Calculated properties

DD-r2SCANH with spin-orbit coupling predicts that MgZn2Te3 (space group Cc) has a calculated energy gap of 2.7 eV. HSE06 gives trigonal CaAl$_2$Ge$_2$ (space group No. 164) a calculated energy gap of 0.0 eV. r²SCAN predicts that Y2GeO5 (space group C2/c) has a shear modulus of 53 GPa and an elastic modulus (E) of 131 GPa. RPBE gives the (0001) surface of Gd2Al3 (space group R-3m) an E$_{ads}$(H) from RPBE of -0.31 eV, a *OH adsorption energy ΔE from RPBE of -1.25 eV and a relative adsorption energy E$_{ad}$(H) − E$_{ad}$(OH) at the RPBE level of 0.93 eV. r²SCAN gives the (110) surface of Sr23PbHf4O32 (space group Cmmm) a specific surface energy of 0.6 J m-2. r²SCAN gives HfCo3Si2 (space group Pmmn) a cell volume per atom of 13 Å³ per atom. r²SCAN gives monoclinic Zn$_{17}$CrW$_{18}$N$_{36}$ (space group No. 12) a calculated energy gap of 0.1 eV. r2SCAN+rVV10 gives the (100) surface of BeCdSi2P4 (space group I-4) an E$_{vac}$ − E$_{CBM}$ (semilocal DFT) of 4.03 eV and an ionization potential (semilocal DFT) of 5.61 eV. r²SCAN gives the (411) surface of ferrite (iron) a specific surface energy of 2.6 J m-2. As measured, Fe (Im-3m) has a mean surface energy of 1.95 J/m² (in ultra high vacuum or helium). r2SCAN+rVV10 gives InAsTe3 (space group P21/c) a bulk modulus B of 21 GPa. LDA gives tetragonal CuAl$_5$ (space group No. 123) a mass per unit volume of 3.72 g cm⁻³, a decomposition energy (negative if stable) of 46 meV/atom and a total density of states (TDOS) at E$_F$ of 0.37 per eV per atom. r²SCAN predicts that orthorhombic AuSi (space group No. 63) has a calculated energy gap of 0.0 eV. r²SCAN gives hexagonal Gd$_2$FeNi (space group No. 194) a total magnetic moment per atom of 3.3 μB per atom. r²SCAN predicts that TiSnO4 (space group P-421m) has a calculated min. direct gap of 2.23 eV. HSE06 predicts that monoclinic Na$_2$FeF$_5$ (space group No. 15) has a calculated min. direct gap of 5.01 eV, a mass per unit volume of 3.01 g cm⁻³ and a decomposition energy (negative if stable) of 6 meV/atom. HSEsol gives monoclinic MgTeO$_4$ (space group No. 14) a calculated energy gap of 3.5 eV. GW (G0W0 from HSE06) gives rhombohedral Y$_2$CS (space group No. 166) (start: HSE06) a calculated energy gap of 0.6 eV. vdW-DF-cx gives BaPbO2 (space group C2/c) a total magnetic moment per atom of 0.0 μB per atom. HSE06 predicts that cubic Cd$_{12}$Zn$_3$SnSe$_{16}$ (space group No. 217) has a calculated energy gap of 1.1 eV. r²SCAN predicts that β-bismuth tetratitanate has a total magnetic moment per atom of 0.0 μB per atom. r2SCAN+rVV10 predicts that the (21$\bar{3}$1) surface of trigonal Ti$_2$SnO$_6$ (space group No. 162) has a specific surface energy of 1.4 J m-2. r2SCAN+rVV10 predicts that the (201) surface of LiPbI3 (space group P21/m) has a specific surface energy of 0.2 J m-2. r²SCAN gives Mn2Ga3 (space group P4/mmm) a total magnetic moment per atom of 0.0 μB per atom. r²SCAN gives tetragonal ThOs$_4$B$_4$ (space group No. 86) a bulk modulus B of 288 GPa. HSE06 gives trigonal Cd$_2$SeS (space group No. 156) a calculated min. direct gap of 1.73 eV and a calculated band gap with SOC of 1.62 eV. r2SCAN+rVV10 gives monoclinic Ce$_4$OsIr (space group No. 15) a heat of formation of -0.3 eV per atom. r²SCAN gives the (211) surface of MgPdAl (space group Imma) a specific surface energy of 1.3 J m-2. r²SCAN predicts that tetragonal LiBeAs (space group No. 129) has a heat of formation of -0.6 eV per atom. HSE06 gives monoclinic Sr$_7$W$_4$O$_{19}$ (space group No. 12) a calculated energy gap of 4.2 eV. r2SCAN+rVV10 predicts that the (11$\bar{2}$) surface of monoclinic ZnC$_6$O$_8$N$_2$·2H$_2$O (space group No. 15) has a specific surface energy of 0.3 J m-2. r²SCAN gives rhombohedral Sr$_7$Zr(BO$_3$)$_6$ (space group No. 148) a shear modulus of 38 GPa and an elastic modulus (E) of 89 GPa. r²SCAN gives the (11$\bar{2}$0) surface of trigonal Ba$_5$V$_5$O$_{14}$ (space group No. 164) a r²SCAN adsorption energy E$_{ads}$ of molecularly adsorbed H$_2$ of -0.26 eV.